r2SCAN+rVV10 predicts that Fm-3m NdSe(100) on Pm-3m ScF3(100) (remark: this method failed a lab check: work of separation) has a W_sep of 0.51 J/m².